DFT results

With ωB97X-D3(BJ), we obtain for the pre-reaction complex of the gas-phase oxidative addition Pt(PF3)3 + Si2H6 → Pt(SiH3)2(PF3)3 (in the singlet electronic state) a bond length d_Si–Si of the cleaving bond of 2.32 Å, a Mayer index for the Si–Si bond that undergoes scission of 0.94, a Pt–Si bond length (shorter bond formed by the reaction) of 2.47 Å, a Mayer bond order (MBO) of the shorter Pt–Si bond made in the reaction of 0.55, a r(Pt–Si) for the longer of the bonds formed in the reaction of 3.74 Å and a Mayer bond order (MBO) of the longer Pt–Si bond made in the reaction of 0.00.

With rev-vdW-DF2//r2SCAN+rVV10, we obtain for the reaction MoO2Cl2 → MoO2Cl* + Cl* at a full inhibitor layer of ethanol (bound by EtOH → C2H5O* + ½ H2; 5.4 per nm²), less one molecule per cell, on bare Co(0001) (1.47 nm² cell) (remark: not checked against measurements; the reference layer relaxed to a lower form) a final-state energy with products adsorbed, relative to reactants at infinite separation of -1.86 eV.

With PBE0-D3(BJ), we obtain for the gas-phase reaction SF3 → SF2 + F (remark: not checked against measurements) a bond strength as the dissociation enthalpy at T = 298 K of 253.6 kJ mol⁻¹ and a reaction entropy ΔS_r (298 K, 1 bar) of 119 J/(mol K).

Calculations on a Hf atom (in Cl2Hf; bonded to 2 Cl, and to 4 O of the surface) of the adsorbed product of the step HfCl3* → HfCl2* + Cl* (earlier: HfCl4 dissociates at its bond to Cl) on bare anatase TiO2(101) (coverage 0.86 per nm²) with HSE06 ΔSCF on r2SCAN+rVV10 geometries (remark: not checked against measurements; the product may have lower forms; less sure for a transition metal in a compound) yield a XPS chemical shift of Hf 4f7/2 vs. Hf bonded to 4 Cl in HfCl4(g) of -1.98 eV.

Calculations on H interstitial in amorphous In-Ga-O (In:Ga = 1:1) (H bound to a pair of In atoms at distances of 1.89 and 1.96 Å, q = -1, no O closer to H than the one at 2.55 Å) with r2SCAN (remark: a learned potential made the glass; this method's wavenumbers just missed their lab check) yield a maximum harmonic vibrational wavenumber of H of 1475 cm^-1 and a Q_B(H) of -0.47 e.

With B3LYP-D4/C-PCM, we obtain for transition state 1 in the aqueous-phase Sc–N scission of the ScN model cluster Sc(OH)2(H2O)-NHSc(OH)2(H2O) by H3PO4 (3 further explicit waters, etchant at 1 mol/L, a path on which the metal first binds the new group; at this point: Sc-O forms) a Sc–N_LG distance (LG: leaving group) of 2.178 Å, a magnitude of the imaginary vibrational frequency of 78 cm^-1, a forming Sc–O bond distance of 3.089 Å and a bond angle between the attacking and departing groups of 79 deg.

With PBEsol, we obtain for the Σ5 (210) twin boundary in B20 CoSi (remark: not checked against measurements) a γ_GB of 1.042 J/m2.

Calculations on the reaction MoOCl4 → MoOCl3* + Cl* at a full inhibitor layer of 3-hexyne (bound by hexyne → C6H9* + ½ H2; 3.4 per nm²) on W (110), bare (surface cell area 1.48 nm², p = 10 Pa) with transition-state theory on rev-vdW-DF2//r2SCAN+rVV10 (remark: not checked against measurements; a product has no bond to the surface, and might desorb; each molecule is taken to wait as the bound ion; its electronic state is in doubt; the adsorbed precursor is ionized, so this holds only at about one per cell; the product can fall back, so it assumes a further step that takes 1 s; with estimated vibrations) yield a log10(r_net / s⁻¹) per site at 250 °C, competing reactions neglected of -3.6, a log10(r_net / s⁻¹) per site at 400 °C, competing reactions neglected of -5.8 and a log10(r_net / s⁻¹) per site at 550 °C, competing reactions neglected of -7.3.

Calculations on RuCp adsorbed on Ru/Si-terminated CsCl-type RuSi(110) with optB88-vdW//rev-vdW-DF2 (remark: the same calculation in rev-vdW-DF2 missed its lab check) yield a formation energy referenced to solid Ru and gas-phase CH4 and H2 of 5.32 eV.

With PBEsol (partly with r2SCAN force constants) + T-matrix and Boltzmann transport, we obtain for oxygen-site phosphorus in MgO (charge state -1, free-carrier scattering neglected, defect concentration 1 × 10²⁰ cm⁻³, T = 300 K, RTA) (remark: the same calculation in r2SCAN missed its lab check on dopants that give free carriers; the defect's scattering is probably a little low) a phonon frequency at 50% cumulative lattice thermal conductivity of 5.0 THz and a phonon mean free path ℓ at which the normalised accumulated κ is 50% of 34 nm.

With a collision-limit estimate on CCSD(T)//PBE0-D3(BJ), we obtain for the gas-phase reaction Ta(OH)2 → Ta(OH) + OH (remark: not checked against measurements; a ground state's spin is unsure; spin-orbit coupling is treated only roughly; a large T1 diagnostic; the program warned about an electronic state) a maximum possible log10 k∞ at 200 °C, k∞ in s⁻¹ of -45.1, a maximum possible log10 k∞ at 300 °C, k∞ in s⁻¹ of -34.2 and a maximum possible log10 k∞ at 400 °C, k∞ in s⁻¹ of -26.6.

With HSE06 on r2SCAN geometries, we obtain for an O atom (neighbours Ga at 1.87 Å (which has 4 O), Ga at 1.95 Å (4 O), Ga at 2.14 Å (5 O), Ga at 2.30 Å (6 O); 3.93 Å from the defect) at an O vacancy holding one H (charge +1; as H on metal; the missing O was bonded to 1 In and 2 Ga; nearest metals Ga at 1.9 Å, In at 2.5 Å, Ga at 2.9 Å, Ga at 2.9 Å and Ga at 3.3 Å) in amorphous mixed oxide of indium, gallium and zinc in the atomic proportions 1:4:1 (remark: such values missed their lab check; a learned potential made the glass) a ¹⁷O QCC (C_Q) of 4.33 MHz and an asymmetry parameter η of the electric field gradient tensor of 0.79.

With transition-state theory on HSE06-D3(BJ)//r2SCAN+rVV10, we obtain for HfCl4 adsorbed on amorphous Si3N4 with 4.3×10¹⁴ cm⁻² NH2 and 4.3×10¹⁴ cm⁻² NH (A = 1.16 nm² per cell) (remark: not checked against measurements; one patch of a glass that a learned potential made; the slab has a lower form) an Arrhenius E_a for molecular desorption at 250 °C of 2.23 eV, a log10 of the molecular desorption rate constant in s⁻¹ at 150 °C of -8.9, a log10 of the molecular desorption rate constant in s⁻¹ at 250 °C of -3.8, a log10 of the molecular desorption rate constant in s⁻¹ at 350 °C of -0.3 and a log10 of the molecular desorption rate constant in s⁻¹ at 450 °C of 2.1.

Calculations on sulfur segregated at the Ir(111)∥TiN(001) coincidence interface (1 solute per 1.02 nm², 16:11 surface unit cell match, twist angle 4.3°, TiN strain 3.6% and 0.3%) with r2SCAN (remark: this method missed its lab check; an idealized interface, with no sites tried inside the TiN) yield a change in ideal work of separation per segregant atom, Rice-Wang thermodynamic model, segregant on the Ir fracture surface (negative if embrittling) of -3.59 eV and a ΔW_sep per unit area, solute staying with the Ir slab on separation of -0.56 J/m2.

With PBEsol at r2SCAN's lattice, we obtain for an oxygen-on-nitrogen antisite defect in sinoite (Si2N2O) (charge +1, C1 symmetry, atom: the defect's O, with 3 Si as neighbours) an Einstein wavenumber ν̃_E in the stiffest direction with the remaining atoms held fixed of 643 cm^-1.

Calculations on Pca2₁ HfO2 with Y on 6.25% and Ta on 6.25% of the cation sites (ε_biax = 0%, (001) film, one Hf28Y2Ta2O64 SQS, monodomain, axes: 1 long, 3 along P (P = 0 in fluorite)) with r2SCAN+rVV10 (remark: not checked against measurements) yield a substrate-clamped piezoelectric constant d33,f in the out-of-plane direction of -3.64 pm/V.

Calculations on Ti_4 on the (101) surface of α-cristobalite SiO2 bearing 4.9 F atoms per nm² (most favorable adsorption geometry found, cluster unreacted with the surface) with r2SCAN+rVV10 (remark: this method missed its lab check; may include a change of the surface itself; rests on an intact structure that is metastable against reacting with the surface; its magnetic state differs between methods; the flat form isn't level) yield an energy gain per atom on clustering of isolated adatoms (positive if clustering is favorable) of 2.29 eV, an adatom detachment energy (one atom, final state an isolated adatom) of 3.41 eV, an energy per atom above the bulk-metal reference of 2.33 eV, an E_b/n relative to isolated gas-phase atoms (positive = bound) of 2.55 eV and an energy to split into supported clusters of 2 and 2 atoms of 2.70 eV.

Calculations on (111) cleavage through a layer of substitutional Os on Cu sites in Cu (space group Fm-3m) (4.52 Os atoms/nm² (1 per 4 primitive surface cells), charge-neutral supercell, cleaved between atomic layers 2.06 Å apart, Os on the relaxed cleavage surface) with r2SCAN yield an electron work function (of the face with Os) of 5.1 eV.

Calculations on the gas-phase reaction [BH2Br]2 → 2 BH2Br with a collision-limit estimate on CCSD(T)//PBE0-D3(BJ) (remark: not checked against measurements) yield a maximum possible log10 k∞ at 200 °C, k∞ in s⁻¹ of 8.6, a maximum possible log10 k∞ at 300 °C, k∞ in s⁻¹ of 10.3 and a maximum possible log10 k∞ at 400 °C, k∞ in s⁻¹ of 11.5.

Calculations on indium-site gold in InP (N↑ − N↓ equivalent to 1 μB at q = -1 and 0 μB at q = -2) with HSE06 yield a mass-weighted atomic displacement between the relaxed -1 and -2 charge states of 2.59 amu^½ Å and a largest single-atom relaxation between charge states -1 and -2 of 0.08 Å.

With scalar-relativistic Hartree-Fock, we obtain for an isolated pair of neutral Si and Cd atoms (lowest electronic state found, head-on collision, by centre-of-mass energy) (remark: not checked against measurements) a minimum internuclear distance at a collision energy of 1 eV of 2.126 Å, a minimum internuclear distance at a collision energy of 3 eV of 1.911 Å, a minimum internuclear distance at a collision energy of 10 eV of 1.606 Å, a minimum internuclear distance at a collision energy of 30 eV of 1.308 Å, a minimum internuclear distance at a collision energy of 100 eV of 1.019 Å and a minimum internuclear distance at a collision energy of 300 eV of 0.789 Å.

With PBEsol, we obtain for the band of the antisymmetric deformation of SiH3 bonded to Si (4 modes per cell) at the reacting site after the step Si2H6(g) → SiH3* + SiH3* (at the two atoms of one dimer (bare Si and bare Si)) on Si(001)-(2×1) slab with the remaining surface sites passivated by hydrogen (in-plane cell area of 2.4 nm²) (remark: the product may have lower forms) a harmonic band position averaged over modes with intensities as weights of 886 cm^-1.

With r2SCAN+rVV10, we obtain for fluorinated bixbyite In2O3(111), 3.4 bridging F nm⁻², after 1.1 O nm⁻² were each replaced by 2 F (surface area of 1.78 nm² per cell) (remark: from a provisional projection) an arithmetic mean of the F-In ICOHP over added F atoms bonded to 2 In of -3.30 eV and an ICOBI-derived mean bond order of F–In bonds formed by added F having 2 In in the first coordination shell of 0.31.

Calculations on O_i defect in an MIM stack, W(110)/a-Al2O3/W(110) (distance to the outermost electrode plane 1.5 Å, interface 2, sheet density 8.8×10¹³ cm⁻²) with PBEsol (remark: one site in one model) yield a Bader electron transfer from the defect to the electrode of -1.06 and a Bader effective charge of the O atom (negative = electrons gained) of -1.32 e.